DFT results

At the r2SCAN on HSE06 geometries level, a Hf–O defect pair (Hf_Ga–O_i) in monoclinic Ga2O3 (defect charge 0, S = 1/2, Ga position (6 × O, d_avg = 2.00 Å), ~C1 point symmetry) (remark: this charge is never the stable one) shows a net spin on all the Ga atoms of -0.02 electrons, a net spin on all the Hf atoms of -0.01 electrons and a net spin on all the O atoms of 1.03 electrons.

According to HSE06, Ga substituting for Zr in baddeleyite (ZrO2) (charge state 0, total spin 1/2, approximate point group C1) (remark: a lower, rearranged state exists) has a net spin on all the Ga atoms of -0.01 electrons, a net spin on all the O atoms of 1.03 electrons and a net spin on all the Zr atoms of -0.03 electrons.

According to r2SCAN on HSE06 geometries, a Sn–Zn defect pair (Sn_Ga–Zn_Ga) in Ga1 In1 O4 Zn1 [P2/m] (Ga and Zn arranged in rows, defect charge +1, total spin 1/2, approximate point group C1) has a net spin on all the Ga atoms of -0.01 electrons, a net spin on all the In atoms of -0.01 electrons, a net spin on all the O atoms of 0.95 electrons, a net spin on all the Sn atoms of 0.00 electrons and a net spin on all the Zn atoms of 0.07 electrons.